| compound | space group | case | method | remark | result |
|---|---|---|---|---|---|
| gaseous RuS2⁻ | - | quartet, anion of: ruthenium disulfide | ωB97X-D3(BJ) | a ground state's spin is unsure | harmonic frequency 1 of 3 (lowest to highest) 110 cm⁻¹; harmonic frequency 2 of 3 (lowest to highest) 502 cm⁻¹; harmonic frequency 3 of 3 (lowest to highest) 514 cm⁻¹ |
| 4H-SiC | P63mc | Si on C's site next to interstitial H, 4H polytype, charge +1, Cs symmetry, local vibrational mode: the highest of 3, mainly a stretch of Si-H | HSE06 at r2SCAN's lattice | - | vibrational frequency in the harmonic approximation 2196 cm⁻¹ |
| α-cristobalite SiO$_2$(101) surface with 4.9 single silanol groups per nm² | - | band of the rock of CH3 bonded to N (mixed with the rock of CH3 bonded to C; rock of CH2 bonded to C and N; the higher in wavenumber of 2 such; 3 modes per cell) at the reacting site after the step O-H* + Hf(NEtMe)4 → O-Hf(NEtMe)3* + HNEtMe, cell area 1.6 nm² | r2SCAN+rVV10 | such values missed their lab check in r2SCAN+rVV10; the product may have lower forms | intensity-weighted harmonic frequency ΣI_iω_i/ΣI_i 1242 cm⁻¹; harmonic frequency ω of the deuterated analog (D for H) 1118 cm⁻¹ |
| hydroxylated m-HfO$_2$(-111) with 2.3 terminal and 2.3 bridging OH groups per nm² | - | band of the bend of OH bonded to two Hf (the lower in wavenumber of 2 such; one mode per cell) at the reacting site after the step O-H* + SiMe2(NMe2)2 → O-SiMe2(NMe2)* + HNMe2, cell area 1.3 nm² | rev-vdW-DF2 | such values missed their lab check in r2SCAN+rVV10; the product may have lower forms | vibrational frequency in the harmonic approximation 736 cm⁻¹ |
| diamond(111) with one C–H bond at each surface C atom | - | band of the torsion of CH3 bonded to Si (2 modes per cell) at the reacting site after the step C-H* + SiMe3(NMe2) → C-SiMe3* + HNMe2, cell area 0.9 nm² | r2SCAN+rVV10 | the product may have lower forms; less sure, as it couples to atoms that were held | intensity-weighted harmonic frequency ΣI_iω_i/ΣI_i 340 cm⁻¹; harmonic frequency ω of the deuterated analog (D for H) 250 cm⁻¹ |
| β-Si3N4 | P63/m | C on Si's site next to interstitial H, charge -3, C1 symmetry, local vibrational mode: the 3rd highest of 3 found about its light atoms, a bend or wag of H across its bond to C | HSE06 at r2SCAN's lattice | further local modes may be missing | vibrational frequency in the harmonic approximation 1276 cm⁻¹ |
| GaN(10-10), with one OH on each top Ga and one H on each top N | - | band of the Ga-O stretch of OH bonded to Ga (mixed with the antisymmetric Ga-N stretch of NH bonded to three Ga; skeletal bend at NH bonded to three Ga; 6 modes per cell), 1.0 nm² cell | DFT (PBEsol) | - | intensity-weighted harmonic frequency ΣI_iω_i/ΣI_i 622 cm⁻¹ |
| hydroxylated α-Al$_2$O$_3$(0001) with a bridging OH density of 15.3 nm⁻² | - | band of the antisymmetric Mo-O stretch of O bonded to two Al and Mo (mixed with the bend of OH bonded to two Al; skeletal bend at Al bonded to six O; one mode per cell) at the reacting site after the step O-H* + O-MoF5* → (O)2MoF4* + HF (earlier: MoF6 binds at O-H and loses F as HF), cell area 1.4 nm² | rev-vdW-DF2 | such values missed their lab check in r2SCAN+rVV10; the product may have lower forms; less sure, as it couples to atoms that were held | vibrational frequency in the harmonic approximation 719 cm⁻¹ |